First-principles data

Crystal & Space group & Method & Wavelength of the dip in reflectivity [nm] & Reflectivity at the dip [%] \\
\hline
orthorhombic AuRhSr2 & Amm2, No. 38 & DFT-r2SCAN & 660 & 49 \\
orthorhombic Pt2PdIrBa8 & Cmmm, No. 65 & DFT-r2SCAN & 430 & 29 \\
orthorhombic BiGa5Mg6 & Cmmm, No. 65 & DFT-r2SCAN & 450 & 68 \\
hexagonal In2Pd4LaBa & P-6m2, No. 187 & DFT-r2SCAN & 470 & 38 \\
tetragonal CuPd6Pa & P4/mmm, No. 123 & DFT-r2SCAN & 550 & 49 \\
monoclinic Hf2Sb3Te & Cm, No. 8 & r2SCAN+rVV10 & 700 & 43 \\
tetragonal Cu2BaSbAs & P4/nmm, No. 129 & DFT-r2SCAN & 620 & 28 \\
tetragonal In4AgMg5 & P4/mmm, No. 123 & DFT-r2SCAN & 470 & 78 \\
Heusler ScNi2Sn & Fm-3m & DFT-r2SCAN & 500 & 35 \\
LaZnAl & Ima2 & DFT-r2SCAN & 630 & 57 \\
tetragonal RhCaGeSi2 & I4mm, No. 107 & DFT-r2SCAN & 510 & 45 \\
cubic Ca2SrF & Fd-3m, No. 227 & r2SCAN+rVV10 & 460 & 43 \\
β-cupric selenide & - & DFT-r2SCAN & 660 & 25 \\
SrCa3Zn4 & P4/mmm & DFT-r2SCAN & 660 & 48 \\
perovskite-type Rh3CeB & - & DFT-r2SCAN & 530 & 51 \\
URuH5 & Immm & DFT-r2SCAN & 520 & 25 \\
tetragonal PdRa2O4 & I4/mmm, No. 139 & DFT-r2SCAN & 400 & 11 \\
orthorhombic Ag2RhSc3 & Cmmm, No. 65 & DFT-r2SCAN & 480 & 29 \\
tetragonal RhFeHf2 & P4/mmm, No. 123 & DFT-r2SCAN & 500 & 43 \\
TmZn12 & I4/mmm & DFT-r2SCAN & 660 & 60 \\
La3RuIn & P63/mmc & DFT-r2SCAN & 500 & 46 \\
rhombohedral GaIr2RhSc4 & R-3m, No. 166 & DFT-r2SCAN & 440 & 31 \\
hexagonal Al5Sr5Ge & P-6m2, No. 187 & DFT-r2SCAN & 400 & 49 \\
rhombohedral Cu4CaGe2 & R-3m, No. 166 & DFT-r2SCAN & 430 & 31 \\
orthorhombic Ga6InMg2 & Immm, No. 71 & DFT-r2SCAN & 600 & 69 \\
tetragonal AlZn2Rh & I-4m2, No. 119 & DFT-r2SCAN & 550 & 42 \\
cubic AgPdZrMg & F-43m, No. 216 & DFT-r2SCAN & 430 & 37 \\
PuTe2 & P4/nmm & r2SCAN+rVV10 & 520 & 28 \\
tetragonal Ru2MgSc3 & P4/mmm, No. 123 & DFT-r2SCAN & 420 & 41 \\
Sc6Al2N & Fm-3m & DFT-r2SCAN & 550 & 46 \\
hexagonal Nb3RhSe6 & P6322, No. 182 & DFT-r2SCAN & 710 & 35 \\
tetragonal Zn4CaBa3 & P4/mmm, No. 123 & DFT-r2SCAN & 630 & 55 \\